First-principles data

reaction Ni(Me-amd)2(g) → Ni(s) + 2 CH3NCCH2(g) + 2 HCN(g) + 3 H2(g), Me-amd: N,N'-dimethylacetamidinate
functional: optB88-vdW//rev-vdW-DF2
remark: this method missed its lab check, putting depositions too far uphill
electronic contribution to the reaction energy: 6.03 eV
ΔrG at 200 °C, pi = 1 bar for every gas: 0.91 eV
ΔrG at 300 °C, pi = 1 bar for every gas: 0.04 eV
ΔrG at 400 °C, pi = 1 bar for every gas: -0.84 eV

Al2Cu (space group I4/mcm), freestanding nanowire (growth direction [110], diameter 1.35 nm), 84 atoms/cell, cell formula Al56Cu28
functional: r²SCAN
broken-bond fraction of the ideal bulk-truncated structure (bulk bonds ≤ 3.06 Å): 18 %
fraction of atoms with CN < CN_bulk in the ideal bulk-truncated structure: 60 %